{"compound": "monolayer MoS₂ with one in 16 top-layer S atoms missing", "system": "etch step COF2(g) → COF (near the surface, with no covalent bond to it) + F (on 3 Mo) (COF2 breaking its C-F bond), periodic slab with a lateral area of 1.40 nm²", "method": "HSE06-D3(BJ)//r²SCAN+rVV10", "remark": "its k-points omit Γ, so the gap may be too wide", "calculated electronic gap of the starting thin slab model, counting surface states [eV]": 1.68, "pre-reaction highest occupied energy level of the slab with respect to vacuum [eV]": -6.28, "slab LUMO energy vs. vacuum before the reaction step [eV]": -4.60, "calculated thin-slab energy gap with the products still on the surface, taking surface states into account [eV]": 0.76}
{"compound": "a-InGaZnO₄", "system": "14 O atoms (those within 4 Å of the defect) at an O vacancy holding one H (charge -1; as H on metal; the missing O was bonded to 2 Ga and 1 Zn; nearest metals Ga at 1.4 Å, Zn at 1.9 Å, Ga at 2.3 Å, Ga at 3.0 Å and Zn at 3.4 Å)", "method": "r2SCAN", "remark": "not checked against measurements; a learned potential made the glass; it may ionize in a larger cell; metals trap two of the electrons, and in HSE06 such forms are almost never as stable as charge +1; without the cell's charged background, about 0.2 eV higher per unit of positive charge", "average initial-state O 1s core-level binding energy shift relative to the same atoms in the defect-free structure [eV]": -0.20}
{"compound": "monoclinic ZrO2", "space_group": "P21/c", "system": "Si on Zr's site next to Y on Zr's site, charge -1, C1 symmetry, local vibrational mode: the 2nd highest of 3", "method": "r2SCAN", "kinetic energy distribution (KED) fraction for the more strongly contributing of 2 O atoms located 1.64 Å from the defect Si": 0.46, "kinetic energy distribution (KED) fraction for the Si atom in the defect": 0.27, "mode kinetic energy fraction on O at 1.64 Å from the defect Si atom (lower value of 2 such neighbors)": 0.19}
{"compound": "GaAs", "system": "As-B pair (As_Ga–B_Ga), charge +1, spin 1/2, about Cs symmetry, nucleus: Ga with 4 As at 2.45 to 2.46 Å, 10.52 Å from the atom with the most spin", "method": "DD-PBE0 on HSE06 geometries", "Voronoi atomic spin population ρ [electrons]": 0.010}
{"compound": "monoclinic HfO₂", "system": "Ta-Y pair (Ta_Hf–Y_Hf), ground-state structure at each charge state q", "method": "HSEsol", "remark": "the supercell may bias an open shell's anisotropy; not checked against measurements", "lowest diagonal component of the elastic dipole tensor in its principal axes, for charge state +1 and a Fermi level at the valence band edge (positive if it swells the crystal) [eV]": 1.3, "intermediate principal value of the elastic dipole tensor (positive = expansive) for charge state +1, Fermi level at the VBM [eV]": 3.6, "maximum eigenvalue of the elastic dipole tensor P_ij for q = +1 and E_F = E_VBM (positive = expansive) [eV]": 5.2}
{"compound": "β-Si₃N₄(0001) with 6.0 NH₂/nm² and 6.0 NH/nm²", "system": "band of the wag of NH2 bonded to Hf and N (mixed with the N-N stretch of NH2 bonded to Hf and N; one mode per cell) at the reacting site after the step N-HfCl3* + N2H4 → N-HfCl2(NHNH2)* + HCl (earlier: HfCl4 binds at N-H and loses Cl as HCl), lateral cell size 1.5 nm²", "method": "r²SCAN+rVV10", "remark": "not checked against measurements; the product may have lower forms", "infrared intensity per cell for polarization perpendicular to the surface [km/mol]": 15}
{"compound": "Q³ α-cristobalite SiO₂(101) surface (4.9 SiOH nm⁻²)", "system": "band of the Si-O stretch of O bonded to La and Si (the lower in wavenumber of 2 such; one mode per cell) at the reacting site before the step La-O-H* + HfCl4 → La-O-HfCl3* + HCl (earlier: LaCp3 binds at O-H and loses Cp as CpH, then H2O replaces the grafted group's Cp with OH, releasing CpH (twice)), lateral cell size 1.6 nm²", "method": "rev-vdW-DF2", "remark": "other bonds also changed, which the equation doesn't show", "avg. bond length (stretching bonds) [Å]": 1.590}
{"compound": "Si", "system": "Se-Cl pair (Se_Si–Clᵢ), charge 0, spin 1/2, about Cs symmetry, nucleus: Si with 3 Si at 2.34 to 2.35 Å and 1 Se at 2.41 Å, 4.15 Å from the atom with the most spin", "method": "PBEsol on HSE06 geometries", "remark": "probably depends on the cell's size; sensitive to the k-mesh; the isotropic part lacks core polarization", "²⁹Si Fermi contact term [MHz]": -6.92, "A_dip(²⁹Si) (A∥ = A_iso + 2A_dip) [MHz]": -4.29}
{"compound": "Al2O3 on Al0.25Ga0.75N(0001)", "system": "O vacancy (charge +2; 2.7 Å into the amorphous Al2O3 from the interface at the Ga face (0001) of Al0.25Ga0.75N; nearest its centre are O at 1.5 Å, Al at 1.7 Å and Al at 1.9 Å) in a stack", "method": "PBEsol on HSE06 geometries", "remark": "atoms' shifts narrowly missed their lab check; one small model of the interface; the glass has partly ordered", "defect-induced initial-state ΔE_B(O 1s) for one atom at a distance of 3.1 Å from the defect center [eV]": 0.39, "defect-induced initial-state ΔE_B(O 1s) for one atom at a distance of 3.2 Å from the defect center [eV]": 0.48, "defect-induced initial-state ΔE_B(Al 2p) for one atom at a distance of 3.2 Å from the defect center [eV]": 1.55, "defect-induced initial-state ΔE_B(Al 2p) for one atom at a distance of 3.3 Å from the defect center [eV]": 1.11, "defect-induced initial-state ΔE_B(O 1s) for one atom at a distance of 3.5 Å from the defect center [eV]": 0.85}
{"compound": "4H-SiC", "system": "S-Ti pair (S_C–Ti_Si), 4H polytype, charge 0, spin 1, on the quasi-cubic site of C and the quasi-cubic site of Si, about C3v symmetry, nucleus: Si with 3 C at 1.84 to 1.86 Å and 1 S at 2.16 Å, 3.73 Å from the atom with the most spin, mean of 3 alike", "method": "DD-PBE0 on HSE06 geometries", "remark": "the isotropic part lacks core polarization", "²⁹Si Fermi contact term [MHz]": -24.8, "A_dip(²⁹Si) (A∥ = A_iso + 2A_dip) [MHz]": -1.75}
{"compound": "TiB₂", "space_group": "P6/mmm, #191", "system": "interstitial Cl (Clᵢ) diffusion", "method": "RPBE on rescaled r²SCAN geometries", "remark": "not checked against measurements; one hop wasn't confirmed by a DFT saddle, so a barrier may be higher", "activation energy for migration in the (001) plane neglecting zero-point energy [eV]": 1.11, "migration energy E_m within the (001) plane including r2SCAN ZPE [eV]": 1.07}
{"compound": "amorphous In-Ga-Zn oxide (In:Ga:Zn = 2:3:1)", "system": "O atom (neighbours Ga at 1.86 Å (which has 4 O), Ga at 1.87 Å (4 O), In at 2.20 Å (6 O)), defect-free, quenched sample 6, 1 eV broadening, energy scale calibrated to ZnO's measured peak", "method": "r²SCAN with a full core hole", "remark": "not checked against measurements; a learned potential made the glass", "peak photoabsorption cross section in the single-peaked O K-edge spectrum [Mb]": 1.25}